DFT results

carbon dioxide (CO₂) [C2/c]
functional: DD-r2SCANH
calculated band gap Eg: 11.91 eV